DFT results

| Compound | Symmetry | Case | Method | Result |
|---|---|---|---|---|
| RbK2InCl4 | P2/m | - | PET-OMAD-S (machine-learned potential) | lowest optical phonon at the zone centre (negative if imaginary) 33.61 cm⁻¹ |
| SrAg4 | I4/mmm | - | PBEsol | lowest optical phonon at the zone centre (negative if imaginary) 22.67 cm⁻¹; resistivity from phonons at 300 K (in the basal plane) 11.60 μΩ cm; resistivity from phonons at 300 K (along c) 13.25 μΩ cm; electron-phonon coupling constant λ 0.375; electrons' mean free path at 300 K 11.28 nm |
| PbCdSn2Se4 | P2/m | +1.6% biaxial strain in the (001) plane, other dimensions held | LDA | lowest optical phonon at the zone centre (negative if imaginary) 28.36 cm⁻¹ |
| Mg2Sc2Cu | I4/mmm | -1% uniaxial strain along [100] | SevenNet-0 (machine-learned potential) | lowest optical phonon at the zone centre (negative if imaginary) 94.65 cm⁻¹ |
| LaPdGa3 | I4mm | - | PBEsol | lowest optical phonon at the zone centre (negative if imaginary) 71.34 cm⁻¹ |
| TaCu3 | Pm-3m | - | SevenNet-0 (machine-learned potential) | lowest optical phonon at the zone centre (negative if imaginary) 134.3 cm⁻¹ |
| AgCuIn2Te4 | I-4 | at 4 GPa | PBE0 | lowest optical phonon at the zone centre (negative if imaginary) 32.62 cm⁻¹ |
| Ga2InSb2 | P-3m1 | - | PET-OMat-S (machine-learned potential) | lowest optical phonon at the zone centre (negative if imaginary) 53.74 cm⁻¹ |
| CuIn2AsSe2 | I-4m2 | +1.5% biaxial strain in the (001) plane | BEEF-vdW | lowest optical phonon at the zone centre (negative if imaginary) 38.37 cm⁻¹ |
| Al4N3P | Cm | +0.75% shear strain between [010] and [100] | PBEsol | lowest optical phonon at the zone centre (negative if imaginary) 140.6 cm⁻¹ |
| PdNO2Cl6 | Cmmm | at 1.5 GPa | r2SCAN+D3(BJ) | lowest optical phonon at the zone centre (negative if imaginary) -68.69 cm⁻¹ |
| ordered Sc0.5In0.25Al0.25N | Cmmm | - | PET-OMat-S (machine-learned potential) | lowest optical phonon at the zone centre (negative if imaginary) 125.3 cm⁻¹ |